Simulation summary

bare amorphous InGaZnO4, surface Zn atom (bonded to 4 O; 1.7 Å below the adsorbate-free surface's top heavy atom) beside intact adsorbed SiH3(NiPr2), coverage 0.86 per nm² | PBEsol ΔSCF on r2SCAN+rVV10 geometries (remark: its lab check passed, but had no case like this; one small patch, and a learned potential made the glass; partly dissociated, with a bond stretched by over 18%; at best metastable, as a reacted form is lower; a bond of the surface opens) | Zn 2p3/2 CLS relative to the substrate component: 0.10 eV
the reaction CH3C(CH)OH* → CH3C(CH)O* + H* on Ru(10-15) | optB88-vdW//rev-vdW-DF2 (remark: the same calculation in rev-vdW-DF2 missed its lab check) | activation barrier relative to the adsorbed reactant: 0.49 eV
amorphous HfO₂ with 6.7 OH/nm², reaction O-H* + MoCl5 → O-MoCl4* + HCl at a full inhibitor layer of ethanol (bound by EtOH + OH* → C2H5O* + H2O; 5.9 per nm²), 1.19 nm² cell, gas at 10 Pa | transition-state theory on optB88-vdW//r2SCAN+rVV10 (remark: not checked against measurements; from a constrained structure, not a true saddle; one patch of a glass that a learned potential made; with estimated vibrations) | log10 of the net turnover frequency in s⁻¹ at 250 °C, neglecting competing reactions: -4.4 | log10 of the net turnover frequency in s⁻¹ at 400 °C, neglecting competing reactions: -3.9 | log10 of the net turnover frequency in s⁻¹ at 550 °C, neglecting competing reactions: -3.5
alpha-quartz SiO2 (space group P3221), Na on Si's site | r2SCAN with HSE06 band edges (remark: not converged with the cell's size; an unsure finite-size correction; the host's gap may be too narrow; the carriers probably lie mostly on the host's atoms) | (3+/+) defect level above the top of the valence band: 0.87 eV | (3+/+) defect level below the bottom of the conduction band: 6.92 eV
a single Rh adatom on Mo(100) | transition-state theory on RPBE with PBEsol's prefactor (remark: the same calculation in r2SCAN+rVV10 missed its lab check on barriers) | adatom hop rate per path along the second-easiest diffusion direction at 25 °C: 0.032 s⁻¹ | adatom hop rate per path along the second-easiest diffusion direction at 100 °C: 20 s⁻¹ | adatom hop rate per path along the second-easiest diffusion direction at 250 °C: 29000 s⁻¹ | adatom hop rate per path along the second-easiest diffusion direction at 400 °C: 1.7e+06 s⁻¹
Si(100)-(2×1) with two H per dimer, one on each dimer atom, RuO4 adsorbed, 1.18 nm² cell, gas at 10 Pa | transition-state theory on optB88-vdW//r2SCAN+rVV10 (remark: not checked against measurements; a lower, reacted state exists; an electron probably moves on adsorption) | log10 of the equilibrium site occupancy (fraction of sites) by the intact molecule at 250 °C, neglecting reactions: -7.9